Relaxed structures from a DFT study of Al(C2H5)3 adsorbed on Al/Cu-terminated θ-CuAl2(101)

They can include metastable forms and reference structures, such as a clean host or a free molecule. Learned potentials proposed many of the starting structures, and made any amorphous part.

A slab (Al49C6Cu24H15), relaxed in rev-vdW-DF2 with the first 30 atoms held:
94
Lattice="12.0884 0 0 -3.0221 11.6434 0 0 0 25" pbc="T T F"
Al 3.979 2.763 6
Al 10.023 2.763 6
Al 0.957 6.644 6
Al 7.001 6.644 6
Al -2.065 10.525 6
Al 3.979 10.525 6
Cu 0 1.254 6.348
Cu 6.044 1.254 6.348
Cu 3.022 5.135 6.348
Cu 9.066 5.135 6.348
Cu 0 9.016 6.348
Cu 6.044 9.016 6.348
Al 0.957 3.626 6.696
Al 7.001 3.626 6.696
Al 3.979 7.507 6.696
Al 10.023 7.507 6.696
Al 0.957 11.388 6.696
Al 7.001 11.388 6.696
Al 2.065 1.235 7.896
Al 8.11 1.235 7.896
Al -0.957 5.116 7.896
Al 5.088 5.116 7.896
Al 2.065 8.997 7.896
Al 8.11 8.997 7.896
Cu 3.022 3.607 8.244
Cu 9.066 3.607 8.244
Cu 0 7.488 8.244
Cu 6.044 7.488 8.244
Cu 3.022 11.369 8.244
Cu 9.066 11.369 8.244
Al 5.035 2.073 8.588
Al 11.127 2.082 8.602
Al 2.048 5.968 8.583
Al 8.091 5.967 8.59
Al -0.976 9.841 8.582
Al 5.069 9.838 8.593
Al 6.999 3.556 9.739
Al 10.036 7.456 9.746
Al 0.974 11.316 9.723
Al 0.964 3.604 9.756
Al 3.996 7.442 9.754
Al 7.013 11.318 9.761
Cu 9.042 2.037 10.142
Cu -0.025 5.933 10.133
Cu 6.029 5.913 10.137
Cu 3.008 9.791 10.145
Cu 9.049 9.799 10.144
Cu 2.971 2.058 10.207
Al 0.977 0.476 10.512
Al 7.03 0.457 10.497
Al 3.979 4.367 10.514
Al 10.025 4.381 10.472
Al 0.977 8.235 10.504
Al 7.002 8.248 10.502
Al 5.077 1.978 11.562
Al 11.075 2.006 11.602
Al 2.014 5.855 11.642
Al -0.996 9.712 11.63
Al 8.043 5.865 11.655
Al 5.039 9.743 11.66
Cu 3.095 0.342 11.975
Cu 9.093 0.417 12.029
Cu -0.006 4.349 12.025
Cu 6.069 4.291 12.023
Cu 3.062 8.157 12.025
Cu 9.069 8.184 12.031
Al 7.69 2.489 12.328
Al -1.404 6.383 12.305
Al 4.693 6.374 12.334
Al 7.691 10.256 12.348
Al 1.609 2.557 12.36
Al 1.687 10.213 12.36
H 2.646 0.97 14.237
C 2.187 1.978 14.204
H 4.099 3.048 14.342
H 9.921 2.564 14.422
Al -0.537 4.601 14.394
H 0.715 7.579 14.64
H 2.142 6.54 14.692
H 1.242 1.875 14.771
C 3.13 2.994 14.865
H 2.71 4.013 14.858
H 8.462 4.588 15.006
C 10.25 3.311 15.165
C 1.276 6.879 15.284
C 0.407 5.708 15.743
C 9.027 4.026 15.77
H 3.339 2.73 15.915
H 10.774 2.737 15.953
H 1.678 7.468 16.126
H 8.319 3.317 16.231
H 0.989 5.02 16.384
H -0.41 6.076 16.395
H 9.318 4.746 16.55

A slab (Al49C6Cu24H15), relaxed in rev-vdW-DF2 with the first 30 atoms held:
94
Lattice="12.0884 0 0 -3.0221 11.6434 0 0 0 25" pbc="T T F"
Al 3.979 2.763 6
Al 10.023 2.763 6
Al 0.957 6.644 6
Al 7.001 6.644 6
Al -2.065 10.525 6
Al 3.979 10.525 6
Cu 0 1.254 6.348
Cu 6.044 1.254 6.348
Cu 3.022 5.135 6.348
Cu 9.066 5.135 6.348
Cu 0 9.016 6.348
Cu 6.044 9.016 6.348
Al 0.957 3.626 6.696
Al 7.001 3.626 6.696
Al 3.979 7.507 6.696
Al 10.023 7.507 6.696
Al 0.957 11.388 6.696
Al 7.001 11.388 6.696
Al 2.065 1.235 7.896
Al 8.11 1.235 7.896
Al -0.957 5.116 7.896
Al 5.088 5.116 7.896
Al 2.065 8.997 7.896
Al 8.11 8.997 7.896
Cu 3.022 3.607 8.244
Cu 9.066 3.607 8.244
Cu 0 7.488 8.244
Cu 6.044 7.488 8.244
Cu 3.022 11.369 8.244
Cu 9.066 11.369 8.244
Al 5.069 2.079 8.586
Al 11.113 2.075 8.585
Al 8.079 5.949 8.564
Al 2.051 5.965 8.581
Al -0.983 9.843 8.589
Al 5.099 9.855 8.628
Al 10.036 7.43 9.703
Al 0.965 11.326 9.75
Al 0.976 3.558 9.75
Al 7.004 3.56 9.759
Al 3.986 7.443 9.757
Al 7.045 11.348 9.804
Cu 3.01 2.036 10.143
Cu 9.035 2.047 10.12
Cu 0.004 5.91 10.134
Cu 6.013 5.916 10.143
Cu 3.002 9.799 10.143
Cu 9.034 9.817 10.181
Al 0.965 0.496 10.512
Al 6.981 0.511 10.483
Al 10.051 4.335 10.485
Al 3.98 4.364 10.507
Al 0.964 8.244 10.509
Al 7.002 8.236 10.521
Al 11.079 1.992 11.609
Al 8.06 5.823 11.565
Al -0.99 9.767 11.609
Al 5.022 9.769 11.639
Al 5.032 1.995 11.667
Al 2.019 5.865 11.655
Cu 9.132 8.134 11.935
Cu 3.044 0.419 12.033
Cu 9.05 0.428 11.967
Cu 0.033 4.276 12.025
Cu 6.057 4.295 12.034
Cu 3.036 8.179 12.031
Al 1.676 2.51 12.34
Al 7.701 2.502 12.347
Al -1.351 6.326 12.257
Al 4.664 6.376 12.343
Al 1.663 10.272 12.339
Al 7.671 10.188 12.463
Al 9.396 7.917 14.341
H 0.481 7.758 14.445
H 11.239 1.004 14.468
C 7.76 10.512 14.475
H -2.429 11.622 14.555
H 7.002 7.094 14.738
H 6.705 10.669 14.762
C 11.637 0.068 14.893
H -0.991 9.774 14.912
H 8.152 5.806 15.028
H 8.06 9.62 15.062
C 7.962 6.876 15.242
C 0.047 7.942 15.444
C -1.231 8.793 15.36
H -0.14 6.954 15.896
H 11.656 0.189 15.989
H 0.832 8.432 16.044
H -1.611 9.009 16.375
C 7.841 7.104 16.755
H 7.606 8.154 16.992
H 7.046 6.486 17.204
H 8.778 6.859 17.28

A slab (Al49C6Cu24H15), relaxed in rev-vdW-DF2 with the first 30 atoms held:
94
Lattice="12.0884 0 0 -3.0221 11.6434 0 0 0 25" pbc="T T F"
Al 3.979 2.763 6
Al 10.023 2.763 6
Al 0.957 6.644 6
Al 7.001 6.644 6
Al -2.065 10.525 6
Al 3.979 10.525 6
Cu 0 1.254 6.348
Cu 6.044 1.254 6.348
Cu 3.022 5.135 6.348
Cu 9.066 5.135 6.348
Cu 0 9.016 6.348
Cu 6.044 9.016 6.348
Al 0.957 3.626 6.696
Al 7.001 3.626 6.696
Al 3.979 7.507 6.696
Al 10.023 7.507 6.696
Al 0.957 11.388 6.696
Al 7.001 11.388 6.696
Al 2.065 1.235 7.896
Al 8.11 1.235 7.896
Al -0.957 5.116 7.896
Al 5.088 5.116 7.896
Al 2.065 8.997 7.896
Al 8.11 8.997 7.896
Cu 3.022 3.607 8.244
Cu 9.066 3.607 8.244
Cu 0 7.488 8.244
Cu 6.044 7.488 8.244
Cu 3.022 11.369 8.244
Cu 9.066 11.369 8.244
Al 5.079 2.085 8.582
Al 11.104 2.074 8.575
Al 2.047 5.967 8.588
Al 8.116 5.961 8.629
Al -0.969 9.847 8.589
Al 5.072 9.842 8.588
Al 0.959 3.565 9.731
Al 7.011 3.565 9.757
Al 3.993 7.445 9.756
Al 10.057 7.47 9.776
Al 0.976 11.323 9.764
Al 7.01 11.328 9.759
Cu 3.023 2.036 10.133
Cu 3.014 9.8 10.148
Cu 9.043 9.804 10.13
Cu 9.048 2.045 10.153
Cu -0.021 5.942 10.171
Cu 6.042 5.924 10.151
Al 0.972 0.477 10.496
Al 7.007 0.484 10.508
Al 4.012 4.365 10.503
Al 10.024 4.389 10.524
Al 0.969 8.262 10.503
Al 7.012 8.255 10.498
Al 11.091 1.978 11.603
Al 2.044 5.864 11.607
Al -1.012 9.769 11.626
Al 5.046 1.993 11.657
Al 8.096 5.893 11.685
Al 5.045 9.748 11.659
Cu 3.046 0.425 12.033
Cu 9.091 0.415 12.032
Cu 0.04 4.284 11.986
Cu 6.078 4.31 12.039
Cu 3.041 8.178 12.037
Cu 9.092 8.183 12.005
Al 1.667 2.508 12.299
Al 7.687 2.493 12.338
Al 4.707 6.408 12.345
Al 1.658 10.269 12.346
Al 7.711 10.264 12.343
Al -1.25 6.465 12.445
H 0.158 7.706 13.646
H 9.334 3.653 13.934
C -0.417 7.012 14.308
Al -0.465 4.661 14.393
H 2.811 4.226 14.475
H 9.927 8.258 14.76
C 9.796 4.013 14.877
H 0.436 6.569 14.864
H 8.55 5.813 15.037
H 2.508 5.79 15.244
C -1.292 7.817 15.274
C 2.424 4.699 15.396
H 9.983 3.091 15.464
C 8.792 4.905 15.614
C 0.988 4.261 15.691
H -0.724 8.643 15.733
H 0.953 3.165 15.841
H 7.838 4.381 15.799
H -1.679 7.185 16.085
H 3.123 4.435 16.206
H 9.176 5.234 16.592
H 0.654 4.694 16.655

A slab (Al49C6Cu24H15), relaxed in rev-vdW-DF2 with the first 30 atoms held:
94
Lattice="12.0884 0 0 -3.0221 11.6434 0 0 0 25" pbc="T T F"
Al 3.979 2.763 6
Al 10.023 2.763 6
Al 0.957 6.644 6
Al 7.001 6.644 6
Al -2.065 10.525 6
Al 3.979 10.525 6
Cu 0 1.254 6.348
Cu 6.044 1.254 6.348
Cu 3.022 5.135 6.348
Cu 9.066 5.135 6.348
Cu 0 9.016 6.348
Cu 6.044 9.016 6.348
Al 0.957 3.626 6.696
Al 7.001 3.626 6.696
Al 3.979 7.507 6.696
Al 10.023 7.507 6.696
Al 0.957 11.388 6.696
Al 7.001 11.388 6.696
Al 2.065 1.235 7.896
Al 8.11 1.235 7.896
Al -0.957 5.116 7.896
Al 5.088 5.116 7.896
Al 2.065 8.997 7.896
Al 8.11 8.997 7.896
Cu 3.022 3.607 8.244
Cu 9.066 3.607 8.244
Cu 0 7.488 8.244
Cu 6.044 7.488 8.244
Cu 3.022 11.369 8.244
Cu 9.066 11.369 8.244
Al 5.038 2.072 8.587
Al 11.123 2.078 8.6
Al 2.053 5.971 8.58
Al 8.091 5.966 8.592
Al -0.972 9.844 8.584
Al 5.067 9.836 8.595
Al 0.965 3.597 9.745
Al 7.001 3.553 9.745
Al 10.038 7.458 9.74
Al 0.975 11.318 9.737
Al 3.997 7.443 9.762
Al 7.011 11.319 9.764
Cu 9.042 2.034 10.141
Cu -0.019 5.927 10.123
Cu 6.029 5.912 10.14
Cu 3.005 9.788 10.148
Cu 9.047 9.8 10.142
Cu 2.974 2.054 10.203
Al 0.974 0.48 10.509
Al 7.035 0.453 10.501
Al 3.981 4.362 10.516
Al 10.026 4.377 10.472
Al 0.976 8.231 10.502
Al 6.999 8.249 10.501
Al 5.087 1.98 11.551
Al 11.068 2.003 11.617
Al 2.015 5.851 11.639
Al -0.997 9.715 11.621
Al 8.046 5.867 11.657
Al 5.034 9.739 11.663
Cu 3.094 0.347 11.993
Cu 9.093 0.415 12.036
Cu -0.004 4.336 12.009
Cu 6.075 4.29 12.026
Cu 3.053 8.148 12.037
Cu 9.066 8.186 12.025
Al 7.707 2.496 12.342
Al -1.395 6.396 12.28
Al 4.685 6.364 12.343
Al 7.687 10.252 12.349
Al 1.612 2.559 12.352
Al 1.677 10.197 12.367
H 2.694 0.837 14.108
C 2.244 1.855 14.138
H 4.16 2.92 14.305
Al -0.337 4.801 14.38
H 9.441 3.724 14.644
H 1.313 1.714 14.715
H 10.961 1.692 14.791
H 0.207 7.875 14.811
C 3.211 2.807 14.856
H 1.904 6.006 14.932
H 2.789 3.818 14.967
C 10.338 3.739 15.291
C 0.933 5.9 15.447
C 10.717 2.301 15.679
C 0.356 7.298 15.74
H 3.463 2.441 15.865
H 9.896 1.781 16.198
H 10.046 4.305 16.197
H -0.622 7.247 16.246
H -0.495 2.271 16.347
H 1.141 5.373 16.396
H 1.024 7.894 16.383

A slab (Al49C6Cu24H15), relaxed in rev-vdW-DF2 with the first 30 atoms held:
94
Lattice="12.0884 0 0 -3.0221 11.6434 0 0 0 25" pbc="T T F"
Al 3.979 2.763 6
Al 10.023 2.763 6
Al 0.957 6.644 6
Al 7.001 6.644 6
Al -2.065 10.525 6
Al 3.979 10.525 6
Cu 0 1.254 6.348
Cu 6.044 1.254 6.348
Cu 3.022 5.135 6.348
Cu 9.066 5.135 6.348
Cu 0 9.016 6.348
Cu 6.044 9.016 6.348
Al 0.957 3.626 6.696
Al 7.001 3.626 6.696
Al 3.979 7.507 6.696
Al 10.023 7.507 6.696
Al 0.957 11.388 6.696
Al 7.001 11.388 6.696
Al 2.065 1.235 7.896
Al 8.11 1.235 7.896
Al -0.957 5.116 7.896
Al 5.088 5.116 7.896
Al 2.065 8.997 7.896
Al 8.11 8.997 7.896
Cu 3.022 3.607 8.244
Cu 9.066 3.607 8.244
Cu 0 7.488 8.244
Cu 6.044 7.488 8.244
Cu 3.022 11.369 8.244
Cu 9.066 11.369 8.244
Al 5.081 2.078 8.602
Al 11.08 2.073 8.591
Al 2.045 5.967 8.591
Al 8.099 5.972 8.582
Al -0.976 9.837 8.596
Al 5.069 9.842 8.582
Al 0.957 3.553 9.746
Al 7.007 3.598 9.745
Al 3.995 7.454 9.747
Al 7.018 11.317 9.731
Al 10.043 7.443 9.758
Al 0.969 11.318 9.768
Cu 2.996 2.033 10.138
Cu -0.015 5.911 10.14
Cu 6.024 5.93 10.12
Cu 3.004 9.796 10.144
Cu 9.049 9.79 10.148
Cu 9.014 2.056 10.209
Al 0.987 0.458 10.503
Al 7.018 0.474 10.504
Al 3.99 4.374 10.475
Al 10.024 4.364 10.516
Al 0.956 8.246 10.502
Al 7.023 8.228 10.505
Al 5.018 2.004 11.615
Al 11.124 1.98 11.566
Al 8.058 5.848 11.644
Al 5.05 9.711 11.621
Al 1.999 5.862 11.654
Al -1.008 9.741 11.662
Cu 9.137 0.343 11.986
Cu 3.048 0.415 12.037
Cu 0.027 4.287 12.028
Cu 6.052 4.343 12.01
Cu 9.1 8.15 12.033
Cu 3.026 8.18 12.029
Al 1.667 2.5 12.344
Al -1.358 6.363 12.339
Al 4.632 6.37 12.307
Al 7.631 2.53 12.354
Al 1.644 10.249 12.35
Al 7.724 10.202 12.364
H 8.682 0.85 14.155
C 8.192 1.847 14.171
H 10.051 2.992 14.424
Al 6.111 4.987 14.355
H 7.237 1.676 14.7
C 9.087 2.832 14.935
H 3.08 4.512 14.905
H 8.288 6.284 14.874
H 6.923 7.371 14.854
H 4.935 2.769 14.986
H 8.621 3.826 15.038
C 7.244 6.379 15.224
C 5.056 3.742 15.493
C 3.672 4.333 15.819
H 9.31 2.471 15.953
H 3.748 5.298 16.346
H 5.612 3.544 16.427
H 3.076 3.662 16.46
C 7.191 6.336 16.759
H 6.165 6.469 17.139
H 7.554 5.373 17.152
H 7.81 7.126 17.215

A slab (Al49C6Cu24H15), relaxed in rev-vdW-DF2 with the first 30 atoms held:
94
Lattice="12.0884 0 0 -3.0221 11.6434 0 0 0 25" pbc="T T F"
Al 3.979 2.763 6
Al 10.023 2.763 6
Al 0.957 6.644 6
Al 7.001 6.644 6
Al -2.065 10.525 6
Al 3.979 10.525 6
Cu 0 1.254 6.348
Cu 6.044 1.254 6.348
Cu 3.022 5.135 6.348
Cu 9.066 5.135 6.348
Cu 0 9.016 6.348
Cu 6.044 9.016 6.348
Al 0.957 3.626 6.696
Al 7.001 3.626 6.696
Al 3.979 7.507 6.696
Al 10.023 7.507 6.696
Al 0.957 11.388 6.696
Al 7.001 11.388 6.696
Al 2.065 1.235 7.896
Al 8.11 1.235 7.896
Al -0.957 5.116 7.896
Al 5.088 5.116 7.896
Al 2.065 8.997 7.896
Al 8.11 8.997 7.896
Cu 3.022 3.607 8.244
Cu 9.066 3.607 8.244
Cu 0 7.488 8.244
Cu 6.044 7.488 8.244
Cu 3.022 11.369 8.244
Cu 9.066 11.369 8.244
Al 5.058 2.07 8.568
Al 11.119 2.087 8.584
Al 2.078 5.967 8.636
Al 8.09 5.967 8.589
Al -0.976 9.841 8.587
Al 5.072 9.846 8.585
Al 7.004 3.559 9.712
Al 0.967 3.563 9.76
Al 10.035 7.447 9.753
Al 4.025 7.471 9.79
Al 0.961 11.325 9.758
Al 7.019 11.322 9.761
Cu 2.996 2.038 10.144
Cu 9.066 2.037 10.139
Cu -0.007 5.921 10.149
Cu 2.993 9.806 10.122
Cu 9.053 9.8 10.148
Cu 6.019 5.939 10.167
Al 0.962 0.485 10.51
Al 7.019 0.465 10.486
Al 3.985 4.37 10.521
Al 10.041 4.37 10.508
Al 0.949 8.263 10.49
Al 7.005 8.258 10.514
Al 5.04 1.963 11.578
Al 8.078 5.88 11.614
Al 5.028 9.768 11.62
Al 11.093 1.992 11.654
Al 2.034 5.886 11.671
Al -1.007 9.752 11.664
Cu 3.041 0.417 12.034
Cu 9.091 0.417 12.028
Cu 0.027 4.306 12.037
Cu 6.101 4.274 11.956
Cu 3.024 8.183 11.973
Cu 9.081 8.181 12.039
Al 1.657 2.505 12.348
Al 7.687 2.471 12.276
Al -1.343 6.408 12.337
Al 1.66 10.264 12.338
Al 7.696 10.263 12.35
Al 4.733 6.38 12.466
H 9.311 3.92 14.173
H 5.524 7.916 14.2
Al 6.145 4.66 14.352
C 5.062 6.938 14.447
H 5.379 1.638 14.646
H 3.788 3.651 14.739
H 3.045 7.756 14.651
H 8.228 6.09 14.921
C 8.963 4.068 15.212
H 5.821 6.535 15.154
C 3.751 7.13 15.221
C 4.735 3.636 15.309
C 7.848 5.118 15.287
H 3.248 6.172 15.416
C 5.161 2.185 15.581
H 8.635 3.083 15.583
H 9.854 4.356 15.796
H 4.378 1.611 16.103
H 6.071 2.135 16.201
H 3.925 7.624 16.19
H 4.525 4.15 16.265
H 7.571 5.287 16.347
